Calculated properties

GdZnAsO (space group P4/nmm, no. 129), neutral point defect As(Gd), 32-atom simulation cell; BEEF-vdW; net spin moment of the cell 49 μB; largest spin moment on one atom 6.733 μB
SiN2 (space group Pa-3, no. 205), point defect Ru(Si), sublattice concentration 1/16; LDA; net spin moment of the cell 2 μB; largest spin moment on one atom 1.453 μB
Na2Li2SrP2 (space group R-3m), Ni substituting for Li, 1 in 14; RS-DDH; net spin moment of the cell 1 μB; largest spin moment on one atom 0.892 μB
SrAl2Se4 (space group Cccm), Ge substituting for Al, 1 in 16; PBEsol; net spin moment of the cell 1 μB; largest spin moment on one atom 0.161 μB
zinc-blende BeSe (space group F-43m, no. 216), point defect I(Se), 6.25% I-doped; r²SCAN (remark: doubtful); net spin moment of the cell 0.111 μB; largest spin moment on one atom 0.004 μB
Cd2Zn4S3Te3 (space group P3m1, no. 156), point defect Sb(Cd) (next to 3 S and 1 Te), sublattice concentration 1/8; PBEsol (remark: doubtful: the moment doesn't fit the electron count, so bands are partly filled on this k-mesh); net spin moment of the cell 0.778 μB; largest spin moment on one atom 0.217 μB
Li2CuO2 (space group C2/m, no. 12), point defect N(O), sublattice concentration 1/12; optPBE-vdW (remark: doubtful: the moment doesn't fit the electron count, so bands are partly filled on this k-mesh); net spin moment of the cell 4.252 μB; largest spin moment on one atom 0.547 μB
ScTl2InBr6 (space group R3, no. 146), point defect Se(Br) (site 2 of 2), sublattice concentration 1/18; LDA; net spin moment of the cell 0.994 μB; largest spin moment on one atom 0.408 μB
K2NiF4-type Ca2SiO4 (space group I4/mmm, no. 139), point defect Cu(Ca), sublattice concentration 1/10; r²SCAN; net spin moment of the cell 1 μB; largest spin moment on one atom 0.583 μB
ZrV2O7 (space group Pa-3, no. 205), point defect As(O) (next to 1 V), sublattice concentration 1/28; r²SCAN; net spin moment of the cell 1 μB; largest spin moment on one atom 0.390 μB
Na3AuO2 (space group P42/mnm), Mn substituting for Au, 1 in 8; PBEsol; net spin moment of the cell 4 μB; largest spin moment on one atom 3.298 μB
ZnCrAlS4 (space group Imma, no. 74), point defect Si(Al), sublattice concentration 1/4; LDA; net spin moment of the cell 11 μB; largest spin moment on one atom 2.655 μB
ScCo4Al (space group F-43m, no. 216), point defect Cu(Co), sublattice concentration 1/16; r²SCAN (remark: doubtful); net spin moment of the cell 21.99 μB
In3Al2N5 (space group R-3m, no. 166), neutral point defect V(In) (site 1 of 2), 40-atom simulation cell; r²SCAN; net spin moment of the cell 3 μB; largest spin moment on one atom 0.430 μB
Y3CuGeS7 (space group P63, no. 173), point defect Cl(S) (site 2 of 3), sublattice concentration 1/28; r²SCAN; net spin moment of the cell 1 μB; largest spin moment on one atom 0.234 μB
scheelite-type BaWO4 (space group I41/a, no. 88), neutral point defect V(W), 24-atom simulation cell; r²SCAN; net spin moment of the cell 6 μB; largest spin moment on one atom 1.383 μB
SrCuMnSe3 (space group Cmcm, no. 63), neutral point defect Se(i), 36-atom simulation cell; HSE06; net spin moment of the cell 24 μB; largest spin moment on one atom 4.439 μB
Heusler MnCo2Sn, point defect Pt(Co), sublattice concentration 1/16; r²SCAN (remark: doubtful); net spin moment of the cell 42.12 μB
Ag3AsO4 (space group P-43n, no. 218), point defect Ni(As), sublattice concentration 1/4; HSEsol; net spin moment of the cell 5 μB; largest spin moment on one atom 1.991 μB
Cd2Zn5S7 (space group R3m), neutral Cd vacancy (site 1 of 2), 42-atom cell; r2SCAN+D4 (remark: doubtful: the moment doesn't fit the electron count, so bands are partly filled on this k-mesh); net spin moment of the cell 0.750 μB; largest spin moment on one atom 0.111 μB
MgNiO3 (space group R-3, no. 148), neutral point defect V(Ni), 40-atom simulation cell; r2SCAN+rVV10; net spin moment of the cell 4 μB; largest spin moment on one atom 0.691 μB
wurtzite-derived Mg2PN3, point defect Cd(P), 12.5% Cd-doped; WC; net spin moment of the cell 3 μB; largest spin moment on one atom 0.722 μB
LiTaCoAl (space group F-43m), neutral Ta vacancy, 32-atom cell; vdW-DF2 (remark: doubtful); net spin moment of the cell 0.966 μB; largest spin moment on one atom 0.104 μB
Cu2CdSiS4 (space group Pmn21, no. 31), point defect Bi(Cd), sublattice concentration 1/4; PBEsol; net spin moment of the cell 1 μB; largest spin moment on one atom 0.267 μB
In5Al2Sb7 (space group P1, no. 1), neutral point defect V(In) (site 3 of 5), 42-atom simulation cell; PBEsol (remark: doubtful: the moment doesn't fit the electron count, so bands are partly filled on this k-mesh); net spin moment of the cell 0.741 μB; largest spin moment on one atom 0.072 μB
CuPbF6 (space group P-1, no. 2), point defect Al(Cu), sublattice concentration 1/4; r²SCAN; net spin moment of the cell 2 μB; largest spin moment on one atom 0.766 μB
kyanite (Al2SiO5) (space group P-1, no. 2), point defect Au(Al) (site 4 of 4), sublattice concentration 1/8; r2SCAN+rVV10; net spin moment of the cell 2 μB; largest spin moment on one atom 0.972 μB
LaCoC2 (space group Cc, no. 9), point defect Mn(Co), sublattice concentration 1/8; r2SCAN+rVV10 (remark: doubtful: the moment doesn't fit the electron count, so bands are partly filled on this k-mesh); net spin moment of the cell 2.21 μB; largest spin moment on one atom 2.592 μB
Zr2PtS6 (space group P-3m1), V substituting for Pt, 1 in 4; r²SCAN; net spin moment of the cell 1 μB; largest spin moment on one atom 1.295 μB
Cs2TeCl4I2 (space group I4/m, no. 87), neutral point defect Te(I), 36-atom simulation cell; PBEsol; net spin moment of the cell 1 μB; largest spin moment on one atom 0.534 μB
Ga8P7As (space group P3m1, no. 156), neutral point defect V(P) (site 6 of 7), 48-atom simulation cell; r²SCAN; net spin moment of the cell 1 μB; largest spin moment on one atom 0.125 μB
BaAgTeF (space group P4/nmm), Cd substituting for Ag, 25% Cd; r2SCAN+D3(BJ) (remark: doubtful: the moment doesn't fit the electron count, so bands are partly filled on this k-mesh); net spin moment of the cell 0.824 μB; largest spin moment on one atom 0.231 μB